crystal; symmetry; theory; remark; net magnetization [μB/atom]
Na3BaGe3; C2/m; r²SCAN; -; 0.0
Hf2Ta2Al3; P6/mmm; r²SCAN; -; 0.0
LaHf2Ir2; I4/mmm; r²SCAN; -; 0.0
AlAsO3; Pnma; r²SCAN+rVV10; -; 0.0
Ho3ScO6; Ia-3; r²SCAN; 4f moments left out; 0.0
perovskite SrGeO3; -; HSE; -; 0.0
CdGa4As4Se; R3m; HSE06+D3; -; 0.0
Na2PtSe2; Cmc21; r²SCAN+rVV10; -; 0.0
Zn4BeS5; I-4; r²SCAN; -; 0.0
Rb3AlO3; C2/m; r²SCAN; -; 0.0
Fe4Co3; R-3m; r²SCAN; -; 2.4
Ba2BiInS5; Cmc21; HSE; -; 0.0
MoSb14O24; P1; r²SCANh; -; 0.0
Bi2OF4; C2/c; r²SCAN; -; 0.0
Rh7Ge; Cmmm; r²SCAN; -; 0.0
scheelite-type CaZnF4; -; PBE0; -; 0.0
La6TbTe8; Fm-3m; r²SCAN; 4f moments left out; 0.0
pyrochlore Y2Pt2O7; -; r²SCAN; -; 0.0
FeGaAl; Pmmm; r²SCAN; -; 0.0
Ti2SnO6; P42/mnm; r²SCAN; -; 0.0
Mg2Sn2As3P; C2; r²SCAN+rVV10; -; 0.0
ZnAlSbTe; R3m; HSEsol; -; 0.0
Al(IO3)3; P63; r²SCAN; -; 0.0
ZrWTc2; Fm-3m; r²SCAN; -; 0.0
CsCl-type RuSi; Pm-3m; r²SCAN; -; 0.0
Ti2TaC3; P-3m1; r²SCAN; -; 0.0
AlTi2V2N3; P63/mmc; r²SCAN; -; 0.0
NiPdTe; Pnma; r²SCAN; -; 0.0
Ca2Hf3O8; C2/m; r²SCAN0; -; 0.0
orthorhombic ZnGeN2; Pna21; r²SCAN+D4; -; 0.0
Ca2Ag5; Ibam; r²SCAN; -; 0.0
Th2N2Te; I4/mmm; r²SCAN; -; 0.0